Calculated properties

r2SCAN+D3(BJ) run on C₃FN in P2₁/m, No. 11, under an applied pressure of 3 GPa finished: harmonic mean of the directional hole effective masses = 2.410 m_0